First-principles data

formula; symmetry; theory; result
orthorhombic CaLaPd₂Ge₄; Amm2; DFT-r2SCAN; "quadrupole coupling size (La) 29.4 MHz; highest NQR line (La) 6.06 MHz"
rhombohedral BaPd₂In; R3̄m; DFT-r2SCAN; "quadrupole coupling size (Pd) 142 MHz; highest NQR line (Pd) 42.7 MHz; field gradient Vzz (In) 20.0 ×10²¹ V/m²; field gradient's asymmetry (In) 0.00; quadrupole coupling size (In) 372 MHz; highest NQR line (In) 62.1 MHz"
tetragonal La₂Rh₄CuSn₃; P4̄m2; DFT-r2SCAN; "quadrupole coupling size (Cu) 0.448 MHz; highest NQR line (Cu) 0.224 MHz"
monoclinic MgAu₂Zn₂Ga₂; C2/m; DFT-r2SCAN; "quadrupole coupling size (Zn) 5.14 MHz; highest NQR line (Zn) 1.54 MHz; field gradient Vzz (Ga) 13.3 ×10²¹ V/m²; field gradient's asymmetry (Ga) 0.00; quadrupole coupling size (Ga) 55.2 MHz; highest NQR line (Ga) 27.6 MHz"
orthorhombic SrCaGe₂; Pmc2₁; DFT-r2SCAN; "quadrupole coupling size (Ca) 1.83 MHz; highest NQR line (Ca) 0.390 MHz"
tetragonal LaZr₂Cu; P4mm; DFT-r2SCAN; "quadrupole coupling size (Cu) 13.5 MHz; highest NQR line (Cu) 6.73 MHz"
orthorhombic Cu₄Zn₂Ge; Cmmm; DFT-r2SCAN; "quadrupole coupling size (Ge) 42.3 MHz; highest NQR line (Ge) 6.60 MHz"
Rb2NaInSb2; Ibam; r²SCAN+rVV10; "quadrupole coupling size (Na) 1.54 MHz; highest NQR line (Na) 0.778 MHz; field gradient Vzz (In) 1.95 ×10²¹ V/m²; field gradient's asymmetry (In) 0.13; quadrupole coupling size (In) 36.4 MHz; highest NQR line (In) 6.06 MHz"